Calculated properties

HfW2ZrSi4 (Pm) was studied in MACE-MPA-0 (machine-learned potential), where its polycrystalline shear modulus in the Voigt-Reuss-Hill approximation equals 69.49 GPa, its Young's modulus E in the Hill approximation equals 182.4 GPa, its Poisson's ratio (Hill) equals 0.313, its longitudinal wave speed c_L in a polycrystal equals 5.081 km/s, its polycrystalline transverse sound velocity equals 2.653 km/s and its Θ_D (elastic) equals 352.4 K. 3R-silver gallium oxide was studied in WC, where its median photon energy hν for optical transitions equals 4.876 eV. Within DFT-LDA, BaSrSi (F-43m) is found to have a polycrystalline shear modulus in the Voigt-Reuss-Hill approximation of 12.04 GPa, a Young's modulus E in the Hill approximation of 31.36 GPa, an elastic stiffness coefficient c11 of 52.82 GPa, an elastic stiffness coefficient c12 of 13.33 GPa, an elastic stiffness coefficient c44 of 8.54 GPa and a Poisson's ratio (Hill) of 0.303. Within AM05, Ga2Se2Te (I41md) (+0.5% uniaxial deformation along [001]) is found to have a computed minimum direct energy gap of 1.725 eV. CrSnO2 (P63/mmc) was studied in PBEsol+DMFT, where its largest persistent d-electron local moment in the paramagnet equals 2.938 μB and its max. instantaneous d moment equals 3.075 μB. Within LAK, magnesium metasilicate (C2/m) is found to have a computed minimum direct energy gap of 6.061 eV. When MgSiO3 (enstatite, Pbca) is measured, the band gap is 8.8 eV (300 K, normal-incidence specular reflectance). Within HSE12, Bi3SbIn4O12 (Pm) is found to have a conduction-band effective mass of 0.63 m0. Li2LaGaO4 (I-42m) was studied in GAM, where its ε(0) equals 16.7. Within OFR2, Y3ScO6 (R-3) (uniaxial [11-20] strain of +2%, laterally clamped) is found to have a computed minimum direct energy gap of 4.535 eV. half-Heusler ZrPdSn ((111) biaxial strain, ε_∥ = +2%, ε_⊥ = 0) was studied in r²SCAN, where its average nearest-neighbor distance equals 2.764 angstrom, its shortest Zr–neighbor distance in the first coordination shell equals 2.761 angstrom and its first-shell Zr bond distance (max.) equals 2.801 angstrom. In3Ge (I4/mmm) was studied in BEEF-vdW, where its ΔH_f equals 0.12 eV atom⁻¹. SrYAuSeTe2 (Cmcm) was studied in WC (remark: doubtful: it includes the strain energy of another functional's geometry), where its ΔH_f equals -1.28 eV atom⁻¹.